{"formula": "SrCaNi8Sn4", "sg": "I422", "xc": "r2SCAN", "D(EF) [per eV per atom]": 0.63}
{"formula": "Sr2Ni3CuGe2", "sg": "P3m1", "xc": "r2SCAN", "D(EF) [per eV per atom]": 0.49}
{"formula": "YNi8Si3", "sg": "C2/c", "xc": "r2SCAN", "D(EF) [per eV per atom]": 0.68}
{"formula": "Sc2Zr4Ti", "sg": "R3m", "xc": "r2SCAN", "D(EF) [per eV per atom]": 1.03}
{"formula": "MgGa6Al", "sg": "P4/mmm", "xc": "r2SCAN", "D(EF) [per eV per atom]": 0.33}
{"formula": "Sr6Mg2N", "sg": "Fm-3m", "xc": "r2SCAN", "D(EF) [per eV per atom]": 0.79}
{"formula": "La5Ge2P2", "sg": "Cmce", "xc": "r2SCAN+rVV10", "D(EF) [per eV per atom]": 0.80}
{"formula": "Fe3Ni13", "sg": "Amm2", "xc": "r2SCAN", "D(EF) [per eV per atom]": 0.93}
{"formula": "La4As2TeS", "sg": "Imma", "xc": "r2SCAN+rVV10", "D(EF) [per eV per atom]": 0.38}
{"formula": "Hf2Ti4Ga3C3", "sg": "C2/c", "xc": "r2SCAN", "D(EF) [per eV per atom]": 0.38}
{"formula": "LaNi2RuB", "sg": "P4/mmm", "xc": "r2SCAN", "D(EF) [per eV per atom]": 0.26}
{"formula": "La2Ni4PdP3", "sg": "P-4m2", "xc": "r2SCAN", "D(EF) [per eV per atom]": 0.65}
{"formula": "Pt4SnSb3", "sg": "Pmm2", "xc": "r2SCAN", "D(EF) [per eV per atom]": 0.38}
{"formula": "SrPd3Al2", "sg": "P6/mmm", "xc": "r2SCAN", "D(EF) [per eV per atom]": 0.22}
{"formula": "BaMg8Al4", "sg": "I4/mmm", "xc": "r2SCAN", "D(EF) [per eV per atom]": 0.37}
{"formula": "Nb8PdSi2Sb4", "sg": "I-42m", "xc": "r2SCAN", "D(EF) [per eV per atom]": 0.52}